Computed values

tetragonal ScRhPtSn (I-4m2) by LDA => density of states within about 0.2 eV of the Fermi level 0.450 states/eV per atom, mean Fermi velocity 2.772 10⁵ m/s
LuFe2Si2 (I4/mmm), (100) surface, 7.7 Å film by PET-OMat-S (machine-learned potential) => surface energy 2.17 J/m2
(100) tetragonal TaMnPt2 surface (I4/mmm), 3.9 Å thin film by PBEsol+SOC (remark: doubtful) => density of states within about 0.2 eV of the Fermi level 0.983 states/eV per atom
monoclinic copper zinc silicon sulfide (Pc), substitutional bromine on the sulfur site (site 2 of 4), substitution level 1/16 by PBEsol => net spin moment of the cell 1 μB, largest spin moment on one atom 0.237 μB